First-principles data

Formula	Case	Theory	Remark	Log10 of the rate constant of the reaction from the adsorbed state in s⁻¹ (250 °C)
amorphous HfO<sub>2</sub> with 6.7 OH per nm² on which Ru(chd)(CO)<sub>3</sub> has adsorbed as Ru(chd)(CO)<sub>2</sub>* with release of CO	reaction Ru(chd)(CO)2* + H2 → RuH(CO)2(chd·H)* (and then RuC8H10O2 leaves to the gas), 1.19 nm² periodic slab, gas held at 10 Pa	transition-state theory on ωB97M-V//r²SCAN+rVV10	not checked against measurements; a higher saddle may lie on the way; a lower path may exist; one patch of a glass that a learned potential made	3.7